Calculated properties

LAK on r²SCAN geometries predicts that an O atom (bonded to 2 In and 2 Zn; 3.43 Å from the defect) at interstitial H (charge -1; as a hydroxyl; nearest metals Zn at 2.7 Å, In at 2.8 Å, Ga at 2.8 Å, In at 3.0 Å and Zn at 3.1 Å) in amorphous InGaZnO4 of low density (5.24 g/cm³) (remark: such values missed their lab check; a learned potential made the glass; metals trap two of the electrons, and in HSE06 such forms are almost never as stable as charge +1; includes a lasting rearrangement of the glass) has a NQCC C_Q for ¹⁷O of 1.61 MHz.

r²SCAN gives tetragonal (P42/nmc) Hf0.5Zr0.5O2 doped with Sn on 6.25% of the cation sites, plus uncompensated vacancies on 3.12% of the O sites (zero external stress, random alloy modelled by one Hf15Zr15Sn2O62 SQS) (remark: not checked against measurements) a calculated VBM–CBM gap (counting any defect levels) of 3.19 eV.

PBEsol predicts that the Si atom adsorbed on the Si-terminated B20-RhSi(111) surface (bulk-terminated, minimum-surface-energy termination) (remark: the same calculation in r2SCAN missed its lab check on pure metals' adatoms; this ideal face wouldn't be stable in equilibrium) has an E_m of 0.92 eV and a ΔE_f + ΔE_m for diffusive transport, stoichiometric crystal at 300 °C of 1.85 eV.

transition-state theory on ωB97M-V//r²SCAN+rVV10 gives the reaction O-H* + Hf(NMe2)4 → O-Hf(NMe2)3* + HNMe2 (Hf(NMe2)4 = tetrakis(dimethylamido)hafnium) at a full inhibitor layer of 1,2,4-triazole (bound by triazole + OH* → C2H2N3* + H2O; 4.2 per nm²) on amorphous HfO2 with 6.7 OH per nm² (1.19 nm² cell, gas at 10 Pa) (remark: not checked against measurements; one patch of a glass that a learned potential made; with estimated vibrations) a log10 of the rate constant from the adsorbed state in s⁻¹ at 250 °C of -1.3.